| Crystal | Space group | System | Theory | Remark | Result |
|---|---|---|---|---|---|
| corundum (Al2O3) | - | pair made of Al-site Ga and Al-site Hf, global-minimum configuration found for each charge state | hybrid DFT (HSE06) | not checked against measurements | minimum eigenvalue of the elastic dipole tensor P(q = +1), electron chemical potential at the VBM (positive for a defect that expands the host) 20.1 eV; middle eigenvalue of the elastic dipole tensor, charge state +1, E_F at the valence band maximum (positive for lattice expansion) 20.1 eV; highest elastic dipole principal value for the defect with charge +1, Fermi level at the top of the valence band (expansion positive) 23.4 eV |
| α-quartz SiO2(0001) with a geminal silanol surface concentration of 9.7 × 10¹⁴ cm⁻² | - | C atom (in C12H33N4Zr; bonded to 3 H and N; one of 4 alike) of reacted Zr(NEtMe)4 (turned into C12H33N4Zr (with H from the slab, on O)), at a coverage of 0.70/nm² | r²SCAN ΔSCF on r²SCAN+rVV10 geometries | not checked against measurements; other products may be lower | C 1s CLS relative to gas-phase Zr(NEtMe)4 reference (C bonded to 3 H and N, mean over 4 atoms) -0.10 eV; initial-state part of the C 1s shift (relative to C bonded to 3 H and N in gaseous Zr(NEtMe)4, a mean over 4 such atoms) 0.48 eV; final-state (screening) part of the C 1s shift (relative to C bonded to 3 H and N in gaseous Zr(NEtMe)4, a mean over 4 such atoms) -0.58 eV |
| bilayer of GaSe-type GaInS2 (S-In-Ga-S from the bottom) on HfSe2 in AbC BccB stacking | - | stacking sequence read from the bottom up, capital letters denote anions, lattice-matched by strain | r²SCAN+rVV10 | not checked against measurements | energy relative to AbC AbbA stacking 9.93 meV per unit cell; spacing of the atomic planes bounding the van der Waals gap 3.182 Å; electrostatic potential difference (vacuum above minus vacuum below) 339.0 mV; ω_shear (rigid layers) 11.6 1/cm; rigid-layer compressional mode frequency 27.2 1/cm; Δn_e transferred from the lower to the upper layer 1.25 ×10¹² cm⁻² |
| aqueous conversion of [Co(SO4)(OH)(H2O)4] (octahedral, singlet, ligand bound by 1 sulfuryl O) to [Co(SO4)(OH)(H2O)3] (octahedral, singlet, ligand bound by 2 sulfuryl O) | - | balanced by liquid water; ligand, in any protonation state: sulfate | PBE0-D3(BJ)/SMD//B3LYP-D4 with no outer waters | not checked against measurements | standard Gibbs energy change (ΔG°, 25 °C) 8.6 kJ/mol |
| amorphous indium gallium oxide with an atomic In:Ga ratio of 1:2 | - | Ga atom (neighbours O at 1.88, 1.89, 1.93 and 2.16 Å; H at 1.61 Å; nearest metal In at 2.99 Å; 1.61 Å from the defect) at an O vacancy holding two H (charge 0; as two H on metals; the missing O was bonded to 3 Ga; nearest metals Ga at 1.9 Å, Ga at 2.3 Å, Ga at 2.7 Å, Ga at 3.0 Å and Ga at 3.3 Å) | HSE06 ΔSCF on r²SCAN geometries | not checked against measurements; a learned potential made the glass; includes a lasting rearrangement of the glass | ΔE_B(Ga 2p) with respect to the pristine-film Ga average -0.36 eV |
| surface dissociation step RuH(PF3)3* + * → Ru(PF3)3* + H* on Al/Ru-terminated RuAl(110) | - | - | rev-vdW-DF2 | the saddle has no imaginary mode on a rigid slab | length of the breaking Ru-H bond in the transition state 2.03 Å; net adsorbate charge at the transition state from Bader analysis -1.08 e; zero-point energy contribution to the forward activation barrier -0.04 eV |
| the reaction Al(CH3)3* → Al(CH3)2* + CH3* on Mo(110) precovered with 5.3 Cl per nm² | - | 1.12 nm² cell | harmonic transition-state theory on RPBE//rev-vdW-DF2 | an adsorbed state may be short-lived; the layer rearranges into a higher form than its reference, and a lower one may exist; may be too fast, as any rise to the separated fragments isn't counted; the reactant is unbound in this method, so this means little | log10 k_fwd (s⁻¹) at 200 °C 13.0; log10 k_fwd (s⁻¹) at 300 °C 13.1; log10 k_fwd (s⁻¹) at 400 °C 13.1 |
| cristobalite-like GeSe2 | I-42d | Fe interstitial, chemical potentials referenced to the elemental phases | rev-vdW-DF2 with HSE06 band edges | a lower state may be missing; not checked against measurements | formation energy ΔE_f with the Fermi level at the center of the bandgap 0.73 eV; most stable charge state with the Fermi level at midgap 1 e |
| gaseous PbOCl | - | name: chlorooxolead | G0W0@ωB97X-D3(BJ)//ωB97X-D3(BJ) | not checked against measurements | E_B of occupied level 13 (numbered from the HOMO, degenerate levels grouped) 24.2 eV; E_B of occupied level 14 (numbered from the HOMO, degenerate levels grouped) 26.9 eV; E_B of occupied level 15 (numbered from the HOMO, degenerate levels grouped) 29.1 eV |
| amorphous In-Ga oxide (In:Ga = 2:1) | - | In atom (bonded to 6 O; 3.49 Å from the defect) at an O vacancy holding one H (charge +1; as H on metal; the missing O was bonded to 1 In and 2 Ga; nearest metals Ga at 1.8 Å, Ga at 2.0 Å, In at 2.6 Å, In at 3.3 Å and In at 3.3 Å) | HSE06 on r²SCAN geometries | such values missed their lab check, which had only other elements; a learned potential made the glass | C_Q (e²qQ/h) of ¹¹⁵In 268 MHz |
| wurtzite GaN with Ca on 16.7% of the cation sites and Hf on 16.7% of the cation sites | - | (0001) film at -2% biaxial strain, one quasi-random Ga32Ca8Hf8N48 cell, lowest unconstrained path found for polarization reversal in 48 formula units | r²SCAN+rVV10 | - | V/N_cation at the transition state 25.44 Å3; transition-state c/a ratio 1.664; theoretical energy gap (at the transition state) 1.83 eV |
| bare (110) surface of rutile SnO2 | - | Hf atom (in C9H17HfN2; bonded to 2 N and 5 C, and to O of the surface) of reacted HfCp(NMe2)3 (split into C9H17HfN2 (on O) and C2H6N (on Sn)), at a coverage of 0.78/nm² | r²SCAN on r²SCAN+rVV10 geometries | other products may be lower | net Bader charge of the hafnium atom in the ground state 2.34 e; Hf Bader charge (core-hole state, incl. hole charge) 2.29 e; number of electrons gained by the adsorbate on core-hole formation from Bader analysis, which overestimates the charge transfer 0.32 |
| NbAl3 | I4/mmm | Os dissolved, element-rich limits at μ_i = μ_i(pure element) or where a vacancy formation energy reaches zero, other compounds neglected | PBEsol on r²SCAN geometries | the same calculation in r2SCAN missed its lab check | equilibrium E_a for Al-vacancy-assisted diffusion from the ground-state site, Nb-rich 2.87 eV; Al-rich equilibrium activation enthalpy of diffusion via V_Al, with its most stable site as the zero of energy 5.36 eV |
| amorphous 2:3:1 indium-gallium-zinc oxide | - | O atom (neighbours Ga at 1.84 Å (which has 4 O), Ga at 1.86 Å (5 O), Zn at 1.92 Å (5 O)), pristine, quenched model 2, 1 eV broadening, energies calibrated against the measured ZnO peak | r²SCAN with a full core hole | such values missed their lab check; a learned potential made the glass | O K-edge XANES onset energy at σ = 0.25 Mb 532.81 eV; O K-edge XAS intensity-weighted average energy (IWAE, 528–548 eV) 538.86 eV; O K-edge NEXAFS peak position (1st of 3) 534.6 eV; energy of the 2nd of 3 maxima in the oxygen K-edge X-ray absorption spectrum 538.1 eV; photon energy at the 3rd of 3 O K-edge absorption maxima 540.0 eV |
| cluster of 4 Pd atoms on the bare RuO2(110) surface | - | adsorption only, no surface reaction | DFT-PBEsol | the same calculation in r2SCAN+rVV10 missed its lab check; the slab's magnetism may be an artefact | energy of the non-flat (heaped or upright) geometry referenced to the flat-lying geometry 0.55 eV |
| wurtzite ZnO | - | Zn-site Rh, charge q = 0, 2S = 3, n_def = 1×10²⁰ cm⁻³ | r²SCAN + T-matrix and Boltzmann transport | this method missed its lab check; leaves out scattering by the defect's spin or reorientation | mean defect scattering rate of 1.5 THz phonons 32 ns⁻¹; mean defect scattering rate of 2 THz phonons 120 ns⁻¹; mean defect scattering rate of 3 THz phonons 36 ns⁻¹; mean defect scattering rate of 4 THz phonons 39 ns⁻¹ |
| the gas-phase oxidative addition Ir(CH2CHCH2)(CO)2 + CH3CH2I → Ir(CH2CHCH2)(C2H5)I(CO)2 | - | - | ωB97X-D3(BJ) | the path may end in a higher isomer of the product | change in entropy from reactants to products at 298 K and 1 bar -189.3 J/(mol K); reaction zero-point energy change ΔE_ZPE 8.8 kJ/mol |
| reaction TiCpCl3* + H* → TiCpCl2* + HCl* on Si-terminated TiSi(210) (axes b < c < a) | - | - | RPBE//rev-vdW-DF2 | only an estimate, as no saddle converged | reaction barrier referenced to the separately adsorbed reactants 1.32 eV |
| clean MgO(100) slab | - | F atom (bonded to C; F-C 1.31 Å; one of 2 alike) of intact adsorbed hexafluorobutadiene, at a coverage of 0.71/nm² | HSE06 ΔSCF on r²SCAN+rVV10 geometries | not checked against measurements; at best metastable, as a reacted form is lower | F 1s BE shift from gas-phase C4F6 F bonded to C with a 1.31 Å F–C bond -2.06 eV |
| centrosymmetric orthorhombic (Pbcn) HfO2 with Ca dopants on 6.25% and Ta dopants on 12.5% of the metal sites | - | relaxed lattice parameters and positions (zero stress), one Hf26Ta4Ca2O64 SQS, no configurational averaging | r²SCAN+rVV10 | not checked against measurements | theoretical energy gap (counting any defect levels) 4.31 eV |
| 2H-AlN | - | pair made of Al-site Be and the N vacancy, charge -1, Cs symmetry, atom: the defect's Be, with 3 N as neighbours | DFT (r2SCAN) | - | on-site force constant along the stiffest axis (all other atoms fixed) 14.2 eV/Å²; middle eigenvalue of the on-site force-constant matrix with all other atoms held fixed 13.0 eV/Å²; smallest eigenvalue of the on-site force-constant matrix with all other atoms held fixed 7.21 eV/Å² |
| RuSi | Pm-3m | compressive loading in the [100] direction, uniaxial stress state | DFT (r2SCAN) | past the first instability in r2SCAN | compressive Cauchy stress at a compressive strain of 12% 83.5 GPa; compressive Cauchy stress at a compressive strain of 14% 99.7 GPa; compressive Cauchy stress at a compressive strain of 16% 103.6 GPa; compressive Cauchy stress at a compressive strain of 17% 102.0 GPa; compressive Cauchy stress at a compressive strain of 18% 97.4 GPa |
| IrAl | Pm-3m | La diffusing by the vacancy mechanism, replacing aluminum, with an aluminum-site vacancy as its partner | PBEsol on r²SCAN geometries | the same calculation in r2SCAN missed its lab check; an upper bound | activation energy of diffusion at a fixed vacancy concentration 1.92 eV |
| zincblende GaSb | - | Ag interstitial, chemical potentials referenced to the elemental phases | r²SCAN+rVV10 with HSE06 band edges | an unsure finite-size correction; a lower state may be missing; not checked against measurements | formation energy ΔE_f with the Fermi level at the center of the bandgap 1.48 eV; most stable charge state with the Fermi level at midgap 1 e |